We ran HSE on Ge on Al's site in InAlP2 (P-4m2) and found that its d_min(Ge–P), q = +1 is 2.37 angstrom, its Ge off-site displacement, q = +1 is 0.00 angstrom, its d_min(Ge–P), q = -1 is 2.51 angstrom and its Ge off-site displacement, q = -1 is 0.20 angstrom.